Computed values

CaWO4 (I41/amd); HSE06; calculated band gap: 6.03 eV